Task: estimate the DFT (r2SCAN) result for SrCuSF (space group P4/nmm) ([001] axis strained uniaxially by -3.6%).
Answer: onset energy of strong light absorption (abs. coeff. 10/μm) 3.156 eV, R at 589 nm 18.50 %, n(589 nm) 2.510, k at 589 nm 0.009, n(193 nm) 2.006 and k at 193 nm 0.881

Q: What does B3LYP give for InAl3BP5 (space group R3m)?
A: The onset energy of strong light absorption (abs. coeff. 10/μm) is 3.785 eV, the R at 589 nm is 23.84 %, the n(589 nm) is 2.908, the k at 589 nm is 0.015, the n(193 nm) is 2.819 and the k at 193 nm is 3.244.

Task: estimate the M08-HX result for CsKSe (space group P4/nmm) (in the CsTlSe lattice).
Answer: onset energy of strong light absorption (abs. coeff. 10/μm) 5.106 eV, R at 589 nm 8.640 %, n(589 nm) 1.833, k at 589 nm 0.000, n(193 nm) 2.626 and k at 193 nm 1.313

Task: estimate the DFT (r2SCAN) result for Ca2OsBiO6 (space group R-3) (under biaxial strain of -3% in the (0001) plane).
Answer: onset energy of strong light absorption (abs. coeff. 10/μm) 1.775 eV, R at 589 nm 21.41 %, n(589 nm) 2.525, k at 589 nm 0.652, n(193 nm) 1.940 and k at 193 nm 1.253